Computed values

an independent-particle absorption spectrum (r²SCAN, shifted to HSE06's gap) predicts that LiMg2AlF8 (P312) (gap: HSE06, wavelength: 200, thickness: 500) has a calculated offset of the absorption edge above E_g of 0.04 eV, a n at 200 nm of 1.42 and a birefringence at a wavelength of 200 nm of 0.010. an independent-particle absorption spectrum (r²SCAN+rVV10, shifted to HSE06's gap) predicts that KAg2BS3 (Pmmn) (gap: HSE06, wavelength: 589, thickness: 500) has a calculated offset of the absorption edge above E_g of 0.52 eV, a difference in optical absorption threshold between polarizations of 0.62 eV, a linear absorption coefficient at a wavelength of 589 nm of 0.06 per μm, a maximum theoretical power conversion efficiency (PCE) of a solar absorber layer 500 nm thick of 10.8 %, a n at 589 nm of 2.44 and a birefringence at a wavelength of 589 nm of 0.489. Measurements on Ba2TiSi2O8 (P4bm) find a refractive index of 1.775 (fresnoite) and a size of the birefringence of 0.01 (fresnoite, single crystal, at 589 nm, synthetic). an independent-particle absorption spectrum (r²SCAN, shifted to G0W0's gap) gives fresnoite (Ba2TiSi2O8) (gap: G0W0, wavelength: 589, thickness: 500) a calculated offset of the absorption edge above E_g of 0.07 eV, a n at 589 nm of 1.71 and a birefringence at a wavelength of 589 nm of 0.051. an independent-particle absorption spectrum (r²SCAN+rVV10, shifted to HSE06's gap) predicts that GaSeBr (Pnma) (gap: HSE06, wavelength: 589, thickness: 500) has a calculated offset of the absorption edge above E_g of 0.08 eV, a n at 589 nm of 2.37 and a birefringence at a wavelength of 589 nm of 0.064. an independent-particle absorption spectrum (r²SCAN+D4, shifted to HSE06's gap) gives BiTeCl (P3m1) (gap: HSE06, wavelength: 589, thickness: 500) a calculated offset of the absorption edge above E_g of 0.28 eV, a difference in optical absorption threshold between polarizations of 0.27 eV, a linear absorption coefficient at a wavelength of 589 nm of 0.78 per μm and a maximum theoretical power conversion efficiency (PCE) of a solar absorber layer 500 nm thick of 18.2 %. an independent-particle absorption spectrum (r²SCAN+rVV10, shifted to HSE06's gap) predicts that Cs3Cd2F7 (I4/mmm) (gap: HSE06, wavelength: 589, thickness: 500) has a calculated offset of the absorption edge above E_g of 1.19 eV, a n at 589 nm of 1.57 and a birefringence at a wavelength of 589 nm of 0.003. an independent-particle absorption spectrum (r²SCAN+rVV10, shifted to HSE06's gap) gives Ca4BiBr5 (C2/m) (gap: HSE06, wavelength: 589, thickness: 500) a calculated offset of the absorption edge above E_g of 0.05 eV, a difference in optical absorption threshold between polarizations of 1.30 eV, a linear absorption coefficient at a wavelength of 589 nm of 3.59 per μm, a maximum theoretical power conversion efficiency (PCE) of a solar absorber layer 500 nm thick of 24.1 %, a n at 589 nm of 2.17 and a birefringence at a wavelength of 589 nm of 0.033. an independent-particle absorption spectrum (r²SCAN, shifted to HSE06's gap) gives Rb2LiIrF6 (Fm-3m) (gap: HSE06, wavelength: 589, thickness: 500) a calculated offset of the absorption edge above E_g of 0.25 eV, a difference in optical absorption threshold between polarizations of 0.00 eV, a linear absorption coefficient at a wavelength of 589 nm of 0.00 per μm, a maximum theoretical power conversion efficiency (PCE) of a solar absorber layer 500 nm thick of 0.0 %, a n at 589 nm of 1.59 and a birefringence at a wavelength of 589 nm of 0.000.